DFT results

antipolar Pbca phase of HfO2 with Y and P substituted on 9.38% and 9.38% of the cation sites, respectively, stress-free, one quasi-random Hf26Y3P3O64 cell | DFT-LDA (remark: not checked against measurements) | relative energy with respect to the monoclinic phase: 47.4 meV per formula unit
antipolar Pbca phase of ZrO2 with Si and Ti substituted on 6.25% and 6.25% of the cation sites, respectively, stress-free, one quasi-random Zr28Si2Ti2O64 cell | HSE06 on r2SCAN+rVV10 geometries (remark: not checked against measurements; the monoclinic phase is strongly distorted) | relative energy with respect to the monoclinic phase: 103.9 meV per formula unit
tetragonal (P42/nmc) ZrO2 with Ag on 6.25% of the cation sites and compensating vacancies on 4.69% of the O sites, stress-free, one quasi-random Zr30Ag2O61 cell | HSE06 on r2SCAN+rVV10 geometries (remark: the same calculation in r2SCAN+rVV10 missed its lab check) | relative energy with respect to the monoclinic phase: 32.7 meV per formula unit